Computed values

Pt5AgSi (P4/mmm) by r²SCAN → shear elastic modulus 61.6 GPa, Young's modulus E 169 GPa
Ba2MnO4 (Pnma) by r²SCAN → shear elastic modulus 25 GPa, Young's modulus E 68 GPa
ZrTi3N4 (Cmmm) by r²SCAN → shear elastic modulus 181.8 GPa, Young's modulus E 449 GPa
T2-MgAl2C2 by r²SCAN → shear elastic modulus 101 GPa, Young's modulus E 245 GPa
marcasite-type iron diphosphide (Pnnm) by r²SCAN → shear elastic modulus 170 GPa, Young's modulus E 392 GPa
YPd2Al (P63/mmc) by r²SCAN → shear elastic modulus 38.5 GPa, Young's modulus E 104 GPa
MgNi4O5(O2)2 (P2/c) by r2SCAN+U → shear elastic modulus 27 GPa, Young's modulus E 72 GPa
AgCoF6 (P-1) by r2SCAN+U+rVV10 → shear elastic modulus 21 GPa, Young's modulus E 53 GPa